Simulation summary

| Compound | Symmetry | Case | Functional | Remark | Surface energy per unit area [J m-2] |
|---|---|---|---|---|---|
| MnPdAl2 (110) surface | P4/mmm | t_film = 6.0 Å | PBEsol | - | 1.90 |
| SrAuP | Immm | (100) surface, 4.3 Å film | optB88-vdW | doubtful: it includes the strain energy of another functional's geometry | 1.05 |